Q: What does N12-SX give for a (010)-oriented Al₃AsBP₃ surface in No. 25 (9.3 Å slab)?
A: The calculated band gap is 0.71 eV.

Q: What does PBEsol give for HfVCo4 in F-43m?
A: The DOS within ~0.4 eV of EF is 1.613 states/eV per atom, the spin polarization near the Fermi level is -11.79 % and the largest on-site spin moment is 0.433 μB.

Q: What does PBEsol give for Cu₂MoNi in No. 99 (remark: without LO-TO splitting)?
A: The highest-frequency Γ mode without LO–TO splitting is 276 1/cm.

Q: What does PBEsol give for a (001)-oriented C₂O₆RbSm surface in No. 15 (10.0 Å slab)?
A: The surface formation energy is 0.31 J m-2.

Task: estimate the PBEsol result for Ge3Si3N8 in Cc.
Answer: formation energy per atom -0.68 eV per atom

Q: What does optB88-vdW give for Hf₂S₈TaZr in No. 8?
A: The DOS within ~0.4 eV of EF is 0.287 states/eV per atom.

Task: estimate the PET-OMat-S (machine-learned potential) result for Ag₃Au₇ in No. 12.
Answer: polycrystalline shear modulus in the Voigt-Reuss-Hill approximation 19.27 GPa, E_Hill 54.86 GPa and polycrystalline Poisson's ratio ν (Hill average) 0.424

Task: estimate the LDA result for Na2HOBr in P21/m (remark: doubtful).
Answer: directionally averaged hole effective mass (harmonic mean) 0.884 m_0

Q: What does SCAN+rVV10 give for a (100)-oriented Fr₂I₄Sn surface in No. 139 (12.3 Å slab)?
A: The E_vac − E_CBM is 3.39 eV.

Q: What does PBEsol give for CaV2Ga4 in I4/mmm?
A: The compression modulus is 111 GPa.

Task: estimate the r2SCAN result for Sn_Sb in HfNb₂Sb in No. 63 (25% Sn-doped).
Answer: cell length a 4.350 Å, lattice parameter b 20.34 Å, unit-cell edge length c 3.631 Å, average distance from the dopant site to its 9 nearest neighbors 2.917 Å and relative change in volume per atom 0.118 %

Task: estimate the rev-vdW-DF2 result for Ta4Te5S3 in Pm.
Answer: DOS within ~0.4 eV of EF 0.581 states/eV per atom

Q: What does HSE06 give for CaAgCu4 in I-4m2?
A: The calculated band gap is 0.00 eV.

Task: estimate the r2SCAN result for a (010)-oriented CoV₅ surface in No. 65 (18.3 Å slab).
Answer: mean nearest-neighbour distance 2.478 Å, slab thickness between the outermost nuclei 16.29 Å and shortest interatomic distance 2.416 Å

Q: What does HSE06 give for a (100)-oriented PdRh₈ surface in No. 139 (8.0 Å slab)?
A: The calculated band gap is 0.00 eV.

Task: estimate the PBEsol result for neutral In_As in As₂AuIn in No. 12 (vs. pure elements, 36 atoms/cell).
Answer: formation energy E_f 0.50 eV